Relaxed structures from a DFT study of the aqueous cleavage of the Ga-As bond of Ga(OH)2(H2O)-AsH2 (a cluster model of GaAs) by HBr; 3 further explicit waters, its parts already together

They can include metastable forms and fragments. Learned potentials proposed many of the starting structures.

An intermediate (1 As, 1 Br, 1 Ga, 13 H and 6 O atoms, singlet), relaxed in B3LYP-D4 in a continuum of water:
22
pbc="F F F"
O -0.682 -1.337 0.596
Ga -1.335 0.281 -0.056
O -0.255 1.668 -0.669
O 1.847 -1.76 -0.247
As -1.125 -0.982 -2.538
Br -3.706 0.536 -0.286
O -1.303 1.087 1.86
O 1.167 1.096 2.734
O 2.23 0.961 0.25
H -0.699 -1.359 1.565
H -0.237 1.707 -1.637
H 0.902 -1.655 0.049
H 1.787 -1.93 -1.199
H 0.233 -1.418 -3.042
H -1.603 -0.289 -3.794
H -1.64 1.996 1.914
H -1.852 -2.292 -2.739
H -0.367 1.106 2.244
H 1.372 0.288 3.229
H 1.656 1.012 1.87
H 1.382 1.283 -0.147
H 2.226 -0.002 0.04
